Crystal; Space group; System; Method; Remark; Result
monoclinic ZrO2(-111) hydroxylated to 4.5 bridged OH groups/nm²; -; "surface Zr atom (bonded to 6 O, and to P of the adsorbate; 1.6 Å below the adsorbate-free surface's top heavy atom) beside intact adsorbed PH3, adsorbed at a surface density of 0.75 × 10¹⁴ per cm²"; r²SCAN ΔSCF on r²SCAN+rVV10 geometries; "its lab check passed, but had no case like this; its calibration, in a metal, may not carry over; less sure for a transition metal in a compound"; core-level Zr 3d5/2 binding energy (from the vacuum level of the adsorbate-free surface, calibrated to one measured line) 185.83 eV
surface step chd* → cyclo[CH2CHCHCHCHCH]* + H* on the Ir(111) surface carrying 5.8 preadsorbed CO per nm²; -; 1.03 nm² cell, chd: 1,3-cyclohexadiene; rev-vdW-DF2; "this method missed its lab check on clean surfaces' barriers; the layer rearranges into a higher form than its reference, and a lower one may exist; any barrier to entering the layer is left out"; energy of the transition state relative to the gas-phase reactant -1.25 eV
Nb4N3; I4/mmm; Ge impurity, Δμi ≤ 0 and vacancy E_f ≥ 0 as the only bounds on the rich limits, no limits from other compounds; optB86b-vdW on r²SCAN geometries; the same calculation in r2SCAN missed its lab check; "equilibrium activation energy of diffusion by Nb vacancies, from its most stable site (Nb-rich) 5.12 eV; equilibrium activation energy of diffusion by Nb vacancies, from its most stable site (N-rich) 3.11 eV"
CaAg2; Imma; (101) surface orientation, [11-1] transport direction, no grain boundaries, purely diffuse surface scattering; r²SCAN + a Boltzmann size-effect model; "not checked against measurements; its bulk resistivity comes from a calculation that missed its lab check"; "thin-film resistivity at 295 K (5 nm thick) 23.5 μΩ cm; thin-film resistivity at 295 K (10 nm thick) 16.4 μΩ cm; thin-film resistivity at 295 K (20 nm thick) 12.4 μΩ cm"
titanium in place of an ruthenium atom in amorphous Ru72B28; -; site average; PBEsol on r²SCAN geometries; "not checked against measurements; a learned potential made the glass; some hops differ from the host atom's; only 1 site gave a value; sites were chosen for an easy hop of the host's atom"; binding energy to a neighbouring Ru vacancy (positive if they attract) -0.02 eV
amorphous 4:1:1 indium-gallium-zinc oxide; -; "In atom (bonded to 6 O; 3.80 Å from the defect) at an O vacancy (charge 0; the missing O was bonded to 2 In, 1 Ga and 1 Zn; nearest metals Zn at 1.7 Å, Ga at 1.7 Å, In at 2.4 Å, In at 2.4 Å and Ga at 3.3 Å)"; LAK on r²SCAN geometries; "such values missed their lab check, which had only other elements; a learned potential made the glass"; quadrupole coupling C_Q of ¹¹⁵In -183 MHz
Si(100)-(2×1):H with one H bonded to each Si of every dimer; -; "band of the Ir-Si stretch of Si bonded to Ir and three Si (mixed with the motion of the slab's own bonds; one mode per cell) at the reacting site after the step Si-H* + Ir(acac)3 → Si-Ir(acac)2* + Hacac, A_cell = 1.2 nm²"; r²SCAN+rVV10; "the product may have lower forms; less sure, as it couples to atoms that were held"; "harmonic wavenumber 416 cm-1; harmonic wavenumber with D in place of H 408 cm-1"
HI(ads) on (Al,Sc)-terminated Al3Sc(111) with I preadsorbed at 6.0 nm⁻²; -; lateral cell area: 1.16 nm²; r²SCAN+rVV10//rev-vdW-DF2; "the same calculation in rev-vdW-DF2 missed its lab check on clean surfaces; it binds differently on the clean surface"; change in adsorption energy from the clean surface (positive if weaker) 0.26 eV
solid Hf(C11H19O4)2(NMe2)2 (C11H19O4 has SMILES CC(C)(C)OC(=O)C=C([O-])OC(C)(C)C); -; molecular crystal, P-1 symmetry, primitive-cell Z = 4, hypothetical structure with the Ti analogue as template; r²SCAN-D4//rev-vdW-DF2; the same calculation in rev-vdW-DF2 missed its lab check on differences between like compounds; "static sublimation energy (no vibrations) 122.6 kJ/mol; sublimation enthalpy at 298 K (estimated as the static energy minus 2RT) 117.7 kJ/mol; D4 dispersion part of the static sublimation energy 92.0 kJ/mol"
NaCl-type Al0.75Sc0.25N with silicon substituting for 2.08% of the cations and carbon for 2.08% of the anions; -; 0 GPa, Al35Sc12SiCN47 quasirandom supercell, single configuration; PBEsol; not checked against measurements; lattice constant a 4.172 Å
bare β-Ga2O3 (010) surface; -; O atom (bonded to Mo, and to Ga of the surface) of intact adsorbed MoO2Cl2, adsorbed at a surface density of 0.73 × 10¹⁴ per cm²; r²SCAN on r²SCAN+rVV10 geometries; "the surface is metastable, as it has a lower form; at best metastable, as a reacted form is lower; less sure, as electrons probably drifted into a level that the hole pulls down"; "Bader charge of O (with the core hole, counting its charge) -0.64 e; adsorbate's gain of Bader electrons with the core hole (which overstates the charge transfer) 0.41"
ZnO; -; Mo atom occupying a Zn lattice site, charge +3, spin 1/2, about Cs symmetry, nucleus: O with 4 Zn at 1.94 to 1.98 Å, 4.02 Å from the atom with the most spin, mean of 2 alike; HSE06; the sign means little, as η is near 1; "quadrupole coupling eQVzz/h of ¹⁷O -0.34 MHz; field-gradient asymmetry η 0.94"
C vacancy near the SiO2/4H-SiC(1-100) interface; -; interface 2, 1.2 Å deep in SiC (4H polytype), site with Si coordination number 4; HSE06; one site in one model; "net spin moment (charge state +2) 0.00 μB; shortest distance across the vacancy, Si-Si (charge state +2) 3.01 Å"
atomic H adsorbed on Al-terminated θ-CuAl2(001) precovered with 16.4 H per nm²; -; lateral cell area: 1.46 nm²; RPBE//rev-vdW-DF2; "the same calculation in rev-vdW-DF2 missed its lab check on clean surfaces; the surface itself rearranges; the search may have missed a lower arrangement of the layer; may include a further rebuilding of the surface"; "formation energy (against H2(g)) 0.19 eV; change in adsorption energy from the clean surface (positive if weaker) 0.22 eV"
elementary step SiH3CH3* → SiH2CH3* + H* on CoSi(100) (Co/Si termination, PF3 precoverage 4.3 nm⁻²); -; lateral cell area: 1.17 nm²; r²SCAN+rVV10//rev-vdW-DF2; "the same calculation in rev-vdW-DF2 missed its lab check on clean surfaces' barriers; the slab's lower magnetic state isn't used"; "activation barrier from the adsorbed reactant 0.17 eV; reverse activation barrier from the separately adsorbed products 0.15 eV; energy of the transition state relative to the gas-phase reactant -1.14 eV; energy of the transition state less that on the clean surface, both relative to the gas 0.11 eV"
α-cristobalite SiO2(101) surface with 4.9 single silanol groups/nm²; -; "reaction O-AlMe(OiPr)* + NH2 → O-Al(OiPr)(CH2)* + NH3 (hydrogen abstraction by a radical; following O-H* + AlMe2(OiPr) → O-AlMe(OiPr)* + CH4; the grafted Al is bonded to one O and one OH of the surface), lateral cell size 1.63 nm²"; transition-state theory on rev-vdW-DF2//r²SCAN+rVV10; "not checked against measurements; a higher saddle may lie on the way; a lower path may exist; depends by tenths of an eV on whether the radical is hydrogen-bonded; depends on whether the radical takes a hydrogen bond"; "log10 of the rate constant of crossing the barrier in s⁻¹ (from the adsorbed state, 300 °C) 8.4; log10 of the rate constant of crossing the barrier in s⁻¹ (from the adsorbed state, 400 °C) 9.2"
Ti-doped antipolar orthorhombic Pbca ZrO2 with 12.5% of the cation sites occupied by Ti; -; coherent with the (111) plane of the polar phase at -2% biaxial strain, in its own most stable orientation, one SQS supercell (Zr28Ti4O64); r²SCAN; not checked against measurements; calculated band gap (counting any defect levels) 3.39 eV
amorphous In-Ga-Zn oxide (In:Ga:Zn = 2:1:3); -; "O atom (neighbours Zn at 1.95 Å (which has 5 O), In at 2.08 Å (5 O), In at 2.10 Å (5 O); 2.4 Å from the defect) at interstitial H (charge -1; as H on metal; nearest metals In at 1.9 Å, In at 2.5 Å, In at 2.5 Å, Zn at 2.5 Å and Ga at 2.7 Å)"; LAK ΔSCF on r²SCAN geometries; "not checked against measurements; a learned potential made the glass; usually not the lowest form at this charge; without the cell's charged background, about 0.2 eV higher per unit of positive charge"; core-level O 1s binding-energy shift (relative to its element's mean in the defect-free film) -0.72 eV
decomposition of Ni(CO)4* to Ni(CO)3* + CO* on C2H5-covered Al/Ni-terminated NiAl(110) at 4.3 C2H5/nm²; -; lateral cell area: 0.94 nm²; harmonic transition-state theory on optB88-vdW//rev-vdW-DF2; "the same calculation in rev-vdW-DF2 missed its lab check on clean surfaces' barriers; the layer rearranges into a higher form than its reference, and a lower one may exist; any barrier to entering the layer is left out; may be too fast, as any rise to the separated fragments isn't counted"; log10 of the reaction probability per collision from the gas (300 °C, if the layer doesn't block it) -0.5
an extra S atom in amorphous WSi2; -; mean over cells, at the highest saddle of the easiest endless path; r²SCAN; a learned potential made the glass; "distance from S to the nearest host atom 2.13 Å; coordination number of S 4"
the reaction MoO2Cl2* + SiI3* → MoO2Cl* + SiClI3* on Mo/Si-terminated tetragonal MoSi2(110); -; -; optB88-vdW//rev-vdW-DF2; the same calculation in rev-vdW-DF2 missed its lab check; activation barrier from the separately adsorbed reactants 1.06 eV
antipolar Pbca phase of ZrO2 with Zn substituted on 3.12% of the cation sites and 1.56% of the O sites vacant for charge compensation; -; coherent with the (001) plane of the polar phase at +2% biaxial strain, in its own most stable orientation, one SQS supercell (Zr31ZnO63); r²SCAN+rVV10; -; "mean Bader charge of Zn 1.37 e; mean Bader charge of Zr 2.69 e; mean Bader charge of O -1.34 e"
monoclinic HfO2; P21/c; Nb atom occupying a Hf lattice site, charge 0, spin 1/2, about C1 symmetry, nucleus: Hf with 7 O at 2.05 to 2.24 Å, 3.4 Å from the atom with the most spin; HSE06; "hardly checked against measurements for such a metal; the isotropic part lacks core polarization"; "isotropic ¹⁷⁷Hf hyperfine coupling a 6.30 MHz; axial ¹⁷⁷Hf hyperfine coupling b (A∥ = a + 2b) 0.51 MHz"
gas-phase ligand exchange via proton transfer MoI4 + HN(CH3)2 → Mo(N(CH3)2)I3 + HI; -; -; PW6B95-D3(BJ)//ωB97X-D3(BJ); the same calculation in ωB97M-V missed its lab check on activation energies; activation enthalpy at 298 K (from separated reactants, triplet path) 39.5 kJ/mol